Calculated properties

At the ωB97X-D3(BJ) level, the gas-phase protonolysis TS for Ta(CH3O)5 + HCl → Ta(CH3O)4Cl + CH3OH (singlet path) shows a length of the forming H–O bond of 1.19 Å and a Mayer's bond order for the nascent hydrogen-oxygen bond of 0.43. According to ωB97X-D3(BJ), the transition state of the gas-phase protolysis Cu(dmap)2 + (CH3)2NNH2 → Cu(CH3N(CH3)NH)(dmap) + Hdmap (doublet path; Hdmap: 1-dimethylamino-2-propanol, dmap: 1-dimethylamino-2-propoxide) has a length of the forming H–O bond of 1.30 Å and a Mayer's bond order for the nascent hydrogen-oxygen bond of 0.44.